In-Zn-O in the amorphous phase (In:Zn at. ratio 1:5), Zn atom (bonded to 4 O; 2.99 Å from the defect) at an O vacancy holding one H (charge -1; as H on metal; the missing O was bonded to 1 In and 3 Zn; nearest metals Zn at 1.8 Å, Zn at 2.2 Å, In at 2.3 Å, Zn at 2.5 Å and Zn at 3.1 Å) | LAK on r2SCAN geometries (remark: such values missed their lab check; a learned potential made the glass; it may ionize in a larger cell; metals trap two of the electrons, and in HSE06 such forms are almost never as stable as charge +1) | ⁶⁷Zn C_Q: 26.0 MHz
isolated neutral Sc–Au atom pair, lowest electronic state identified | scalar-relativistic r2SCAN | E(HOMO) at a distance of 1.3 Å: -3.61 eV | E(HOMO) at a distance of 1.4 Å: -3.63 eV | E(HOMO) at a distance of 1.5 Å: -3.44 eV | E(HOMO) at a distance of 1.6 Å: -3.24 eV | E(HOMO) at a distance of 1.8 Å: -2.64 eV | E(HOMO) at a distance of 2 Å: -2.86 eV
θ-Al2O3, point defect Va_Al, charge 0, spin 3/2, on the Al site with 4 O at a mean 1.77 Å, about C2 symmetry, nucleus: Al with 6 O at 1.85 to 2.02 Å, 1.9 Å from the atom with the most spin, mean of 4 alike | PBEsol on HSE06 geometries (remark: the ground state is unsure; the isotropic part lacks core polarization) | ²⁷Al isotropic hyperfine coupling constant: -7.80 MHz | ²⁷Al dipolar hyperfine coupling b (A_∥ = a_iso + 2b): 0.34 MHz
F-terminated Si0.5Ge0.5(100)-(2×1) with one F per dimer atom, etch step (*Si)2SiF2 → the surface without it + SiF2(g) (SiF2 leaving; once the site has reacted with 1 F2), reacting Si initially bonded to two F (1.59, 1.59 Å) and two Si (2.34, 2.34 Å), breaking the 2.34 Å bond, cell area 1.22 nm² | rev-vdW-DF2//r2SCAN+rVV10 (remark: r2SCAN+rVV10 missed its lab check on desorption; one random arrangement of the alloy) | reaction energy to separated products: 2.64 eV
gas-phase reaction SnMe(NH2)3 → SnMe(NH2)2 + NH2 | a collision-limit estimate on ωB97M-V//PBE0-D3(BJ) (remark: not checked against measurements) | log10 of an upper bound on the high-pressure rate constant in s⁻¹ at 200 °C: -15.7 | log10 of an upper bound on the high-pressure rate constant in s⁻¹ at 300 °C: -9.7 | log10 of an upper bound on the high-pressure rate constant in s⁻¹ at 400 °C: -5.5
AlMe2Cl adsorbed on the bare Ni(111) surface, coverage 1.20 per nm², reacted: split into AlCH3Cl (on Ni) and CH3 (on Ni), 1 Al-C bond opened | rev-vdW-DF2 | closest bonding distance of adsorbate Al to surface Ni: 2.38 Å
outward diffusion of H at the Ru(10-10) surface, 1.4 H atoms/nm², from its most stable site up to 2.15 Å deep to that on the surface | BEEF-vdW on rescaled rev-vdW-DF2 geometries | overall activation energy (no ZPE): 0.13 eV
pristine Pt(111), one impact of a neutral 6.8 eV Xe atom, polar angle of incidence 30°, impact parameters of 0.97 Å and 1.60 Å with respect to two first-layer Pt atoms, surface temperature 0 K, depth counted downward from the top host atom | r2SCAN molecular dynamics (remark: one trajectory, not a mean) | kinetic energy carried by the projectile 1.3 fs into the trajectory: 6.87 eV | kinetic energy carried by the projectile 24 fs into the trajectory: 6.92 eV | kinetic energy carried by the projectile 44.4 fs into the trajectory: 6.86 eV | kinetic energy carried by the projectile 65.1 fs into the trajectory: 6.31 eV | kinetic energy carried by the projectile 88.9 fs into the trajectory: 2.38 eV | kinetic energy carried by the projectile 94 fs into the trajectory: 1.77 eV